Computed values

ScTiRu<sub>6</sub>B [P4/nmm, #129] by PBEsol (remark: doubtful: two programs disagree under PBEsol) → refractive index at 589 nm 4.105
HfS<sub>5</sub> [Cmcm, #63], same cell size and shape as TiS<sub>5</sub> by r2SCAN+D3(BJ) → refractive index at 589 nm 2.797, refractive index at 193 nm 2.454, extinction coefficient at 193 nm 1.878
Hf<sub>2</sub>TiSe<sub>3</sub>Te<sub>3</sub> [P3m1, #156] by r2SCAN+rVV10 → refractive index at 589 nm 2.960, refractive index at 193 nm 1.865, extinction coefficient at 193 nm 1.805
GeMg<sub>4</sub>O<sub>5</sub> [I4/mmm, #139], under 20 GPa by mBJ (remark: doubtful) → refractive index at 589 nm 1.888, extinction coefficient at 589 nm 0.521
TiSe<sub>5</sub> [Cmcm, #63], -1.2% equibiaxial strain in (010) by r2SCAN+D3(BJ) → refractive index at 589 nm 2.530, refractive index at 193 nm 1.044, extinction coefficient at 193 nm 1.544
WAlSe<sub>4</sub> [C2/m, #12] by PBEsol (remark: doubtful: two programs disagree under PBEsol) → refractive index at 589 nm 3.115
GeSiO<sub>3</sub> [Pm-3m, #221], same cell size and shape as GeTiO<sub>3</sub> by r2SCAN (remark: doubtful: two programs disagree under PBEsol) → refractive index at 589 nm 2.718
La<sub>2</sub>Ir<sub>3</sub>RhGe<sub>4</sub> [P-4m2, #115], under 20 GPa by PBEsol (remark: doubtful) → refractive index at 589 nm 2.990
NbIr [P4/mmm], -2% uniaxial strain along [001] by PBEsol (remark: doubtful: two programs disagree under PBEsol) → refractive index at 589 nm 4.437, extinction coefficient at 589 nm 3.200
Mn2Au5 [C2/m], spins ferromagnetic by PBEsol (remark: doubtful: two programs disagree under PBEsol) → refractive index at 589 nm 2.362, refractive index at 193 nm 1.161
Ba<sub>3</sub>In<sub>2</sub>O<sub>6</sub> [I4/mmm, #139], -0.8% equibiaxial strain in (001) by HSE06 → refractive index at 589 nm 2.035, extinction coefficient at 589 nm 0.000, refractive index at 193 nm 2.307, extinction coefficient at 193 nm 0.379
YPd<sub>5</sub>Se [P4/mmm, #123] by BEEF-vdW (remark: doubtful) → refractive index at 589 nm 3.064, extinction coefficient at 589 nm 2.761